Q: What does r2SCAN meta-GGA give for tetragonal Ba1 Ni1 Sn3 in I4mm, #107?
A: The maximum phonon energy is 24 meV.

Q: What does r²SCAN+rVV10 and r²SCAN give for Se2F in P1?
A: The mean longitudinal optical phonon energy is 21 meV.